DFT results

| Crystal | Symmetry | System | Theory | Result |
|---|---|---|---|---|
| LaNb3O6 | P6_322 | - | r²SCANh | static dielectric constant 13.5 |
| K3NiO4 | Fmm2 | - | r²SCAN+U | largest atomic moment 2.08 μB; magnetisation 0.43 T; lead of parallel spins over the best other order 2 meV per magnetic atom |
| half-Heusler ScPdBi | - | (100)-oriented surface | DFT (r2SCAN) | work function 3.65 eV |
| ZnPt3O7 | R-3 | temperature: 300 | DFT (r2SCAN) | lattice thermal conductivity along c at 300 K by the Boltzmann equation in r2SCAN 7.77 W/(m K) |